Calculated properties

r²SCAN predicts that YPd4Cu6Au2 (Immm) has a V/N of 15 Å³/atom.